Within PBEsol with a finer k-mesh on r²SCAN+rVV10 geometries, ferroelectric orthorhombic (Pca2_1) Hf0.5Zr0.5O2(001) sandwiched between short-circuited Si-terminated CoSi2(001) electrodes (8 cation planes thick, ordered alloy, fluorite-type CoSi2 strained to fit the film, abrupt single-domain model, polarization counted from cubic fluorite, with 1/2 F added for each outermost cation at its top interface, polarized away from the top interface) (remark: not checked against measurements; the electrode is strained by up to 5.1%; an electrode reconstructed; includes any change in the interface's reconstruction) is found to have an energy change from the stoichiometric interface (relative to F2 at 0 K, uncorrected) of -4.01 eV per F added.